First-principles data

Formula; Symmetry; System; Method; Mean density of states in a window of roughly ±0.4 eV centred on E_F [states/eV per atom]
La4RhGa3; Pmm2; neutral Rh vacancy, 32-atom cell; r2SCAN meta-GGA; 0.914